cubic YHf₃Ir₂ intermetallic (Fd-3m, No. 227) by r²SCAN → bulk modulus B 121 GPa
tetragonal Y₃Pd₂Au₃ intermetallic (P4/mmm, No. 123) by r²SCAN → bulk modulus B 104 GPa
monoclinic barium copper antimonide (Ba₃Cu₄Sb₄) (C2/m, No. 12) by r²SCAN → bulk modulus B 51 GPa
orthorhombic Sr₂Pd₂Bi₃ intermetallic (Cmcm, No. 63) by r2SCAN+rVV10 → bulk modulus B 54 GPa
hexagonal calcium hafnium nitride (CaHf₃N₄) (P6₃/mmc, No. 194) by r²SCAN → bulk modulus B 222 GPa
orthorhombic calcium indium chromium sulfide (CaInCrS₄) (Imma, No. 74) by r²SCAN → bulk modulus B 69 GPa
V5Si3 (I4/mcm) by PBEsol → bulk modulus B 209 GPa
HgGe2O5 (P-1) by r²SCAN → bulk modulus B 132 GPa
orthorhombic gadolinium nickel silicide (Gd₃NiSi₂) (Pnma, No. 62) by r²SCAN → bulk modulus B 78 GPa
trigonal hafnium manganese antimonide (HfMnSb₂) (P-3m1, No. 164) by r²SCAN → bulk modulus B 68 GPa
tetragonal lutetium aluminum carbide (Lu₆Al₂C) (P4/mmm, No. 123) by r2SCAN+rVV10 → bulk modulus B 75 GPa
trigonal TiTeSe (P3m1, No. 156) by r2SCAN+D4 → bulk modulus B 30 GPa